According to HSE06, of the electrons alone, at long wavelengths, orthorhombic BeNaH3 [Pnma] has a double refraction of 0.070 and a refractive index n of 1.662.
According to r2SCAN+rVV10, cubic NiZnTe [F-43m] has a solar absorptance of a flat surface of 53 %, a −ε1/ε2 at 633 nm of 0.00, a R at 633 nm of 45 %, a visible light transmission (VLT) at 10 nm film thickness of 23 % and a reflectance difference between polarizations at 633 nm of 0 points.
At the LDA level, tetragonal SnZr7 [I4/mmm] shows a magnetic moment of 0.00 μB per atom.
At the r2SCAN+rVV10 level, cubic CdHgCs2Cl6 [Fm-3m] shows a mean atomic volume of 29.0 Å^3/atom.